Simulation summary

| crystal | space group | system | experiment | functional | result |
|---|---|---|---|---|---|
| YGe₃N₅ | C2 | - | - | r2SCAN | density 5.27 g/cm³; energy above competing phases 61 meV/atom; cohesive energy 4.91 eV/atom |
| LuRbSb₂O₇ | Ima2 | - | - | r2SCAN | bulk modulus 145 GPa |
| LiScTe2 | R-3m | - | - | HSE06 | computed band gap 1.25 eV |
| Nb3Mo2C | C2/m | - | - | r2SCAN | energy above competing phases 36 meV/atom; states at Fermi level 0.39 per eV per atom |
| Zr₂NiGe₂ (zirconium nickel germanide) | C2/m | - | - | r2SCAN | bulk modulus 151 GPa |
| Ta₃Te₅ (tantalum telluride) | C2/m | - | - | r2SCAN+rVV10 | formation energy -0.40 eV per atom |
| BeCr₂O₄ (beryllium chromite) | Fd3̄m | (111)-oriented surface | - | r2SCAN | surface energy 1.97 J/m² |
| Zn (zinc) | I4/mmm | - | Zn (P63/mmc): density = 7130 kg/m³, or 7.13 g/cm³ (293 K), cohesive energy = 31.2 kcal/mol (298 K) | r2SCAN | density 7.41 g/cm³; cohesive energy 1.44 eV/atom; states at Fermi level 0.239 per eV per atom |
| Co8BeAl5 | Cmmm | - | - | r2SCAN | computed band gap 0.00 eV |
| AlMnBO₅ | P1̄ | - | - | r2SCAN+U | net magnetic moment 0.00 μB per atom |
| NbVMn4 | F-43m | (110) surface | - | r2SCAN | work function 3.96 eV |
| Pd2HfTaSe6 | C2/m | - | - | r2SCAN+rVV10 | density 7.61 g/cm³; energy above competing phases 69 meV/atom; cohesive energy 4.87 eV/atom; states at Fermi level 0.22 per eV per atom |